DFT results

## AlN (aluminum nitride), Li(Al)–Ge(Al) pair, charge 0, spin 1/2, about Cs symmetry, nucleus: Al with 4 N at 1.87 to 1.91 Å, 1.89 Å from the atom with the most spin, mean of 2 alike
PBEsol on HSE06 geometries results
²⁷Al quadrupolar coupling constant: 5.20 MHz
site spin magnetisation (Voronoi-cell integration): -0.001 electrons

## θ-Al2O3 (C2/m), Ga on Al's site next to Hf on Al's site, charge 0, spin 1/2, on the Al site with 4 O at a mean 1.77 Å and the Al site with 6 O at a mean 1.93 Å, about C1 symmetry, nucleus: Al with 6 O at 1.79 to 2.01 Å, 3.06 Å from the atom with the most spin
DD-PBE0 on HSE06 geometries results
remark: this charge is never the stable one
²⁷Al quadrupolar coupling constant: -7.03 MHz
site spin magnetisation (Voronoi-cell integration): 0.011 electrons